r2SCAN run on hexagonal Co3GaGe2 (P6/mmm, no. 191) (remark: metallic, and in good metals electrons carry most of the heat) finished: B/G = 1.62, longitudinal sound velocity = 5.80 km/s, S-wave velocity VS = 3.38 km/s, Debye-averaged speed of sound = 3.75 km/s, Debye temperature = 466 K, amorphous limit of the lattice thermal conductivity = 1.2 W/m-K
r2SCAN run on tetragonal Ni5GaSb (P4/mmm, no. 123) (remark: metallic, and in good metals electrons carry most of the heat) finished: B/G = 2.60, longitudinal sound velocity = 5.37 km/s, S-wave velocity VS = 2.70 km/s, Debye-averaged speed of sound = 3.03 km/s, Debye temperature = 385 K, amorphous limit of the lattice thermal conductivity = 1.1 W/m-K
r2SCAN+U run on trigonal Sr3Fe3TaSi2O14 (P321, no. 150) finished: B/G = 2.63, longitudinal sound velocity = 5.56 km/s, S-wave velocity VS = 2.80 km/s, Debye-averaged speed of sound = 3.14 km/s, Debye temperature = 393 K, amorphous limit of the lattice thermal conductivity = 1.1 W/m-K
r2SCAN run on cubic CrMnCoGe (F-43m, no. 216) (remark: metallic, and in good metals electrons carry most of the heat) finished: B/G = 1.64, longitudinal sound velocity = 5.34 km/s, S-wave velocity VS = 3.10 km/s, Debye-averaged speed of sound = 3.44 km/s, Debye temperature = 440 K, amorphous limit of the lattice thermal conductivity = 1.2 W/m-K
r2SCAN run on Ho5Os4Ge10 (P4/mbm) (remark: metallic, and in good metals electrons carry most of the heat) finished: B/G = 2.44, longitudinal sound velocity = 4.33 km/s, S-wave velocity VS = 2.23 km/s, Debye-averaged speed of sound = 2.50 km/s, Debye temperature = 278 K, amorphous limit of the lattice thermal conductivity = 0.69 W/m-K
r2SCAN+rVV10 run on monoclinic KGdGeS4 (P21, no. 4) finished: B/G = 1.68, longitudinal sound velocity = 3.71 km/s, S-wave velocity VS = 2.14 km/s, Debye-averaged speed of sound = 2.37 km/s, Debye temperature = 241 K, amorphous limit of the lattice thermal conductivity = 0.52 W/m-K
r2SCAN+rVV10 run on monoclinic Zn2P2S6 (zinc phosphorus trisulfide) (C2/m, no. 12) finished: B/G = 1.73, longitudinal sound velocity = 4.45 km/s, S-wave velocity VS = 2.54 km/s, Debye-averaged speed of sound = 2.82 km/s, Debye temperature = 311 K, amorphous limit of the lattice thermal conductivity = 0.72 W/m-K
r2SCAN run on tetragonal CaPt2AlSn (P4/nmm, no. 129) (remark: metallic, and in good metals electrons carry most of the heat) finished: B/G = 5.04, longitudinal sound velocity = 3.67 km/s, S-wave velocity VS = 1.45 km/s, Debye-averaged speed of sound = 1.65 km/s, Debye temperature = 180 K, amorphous limit of the lattice thermal conductivity = 0.49 W/m-K
r2SCAN run on monoclinic La3Si2O8Cl (C2/c, no. 15) finished: B/G = 2.41, longitudinal sound velocity = 5.75 km/s, S-wave velocity VS = 2.97 km/s, Debye-averaged speed of sound = 3.33 km/s, Debye temperature = 403 K, amorphous limit of the lattice thermal conductivity = 1.1 W/m-K
r2SCAN run on monoclinic GdBiO4 (P21/c, no. 14) finished: B/G = 2.20, longitudinal sound velocity = 4.89 km/s, S-wave velocity VS = 2.60 km/s, Debye-averaged speed of sound = 2.91 km/s, Debye temperature = 361 K, amorphous limit of the lattice thermal conductivity = 0.98 W/m-K
r2SCAN run on rhombohedral KTiS2 (R-3m, no. 166) finished: B/G = 1.53, longitudinal sound velocity = 6.07 km/s, S-wave velocity VS = 3.59 km/s, Debye-averaged speed of sound = 3.98 km/s, Debye temperature = 429 K, amorphous limit of the lattice thermal conductivity = 0.97 W/m-K
r2SCAN run on monoclinic Mg5CdO6 (C2/m, no. 12) finished: B/G = 1.49, longitudinal sound velocity = 8.18 km/s, S-wave velocity VS = 4.87 km/s, Debye-averaged speed of sound = 5.39 km/s, Debye temperature = 745 K, amorphous limit of the lattice thermal conductivity = 2.1 W/m-K